{"compound": "Sc at the Σ5 (001) twist GB in bcc Mo", "system": "substitutional at the most open Mo site, one solute per 0.99 nm²", "method": "r²SCAN", "remark": "this method missed its lab check", "impurity segregation energy with respect to the substitutional position in bulk Mo (negative = attractive) [eV]": -0.45}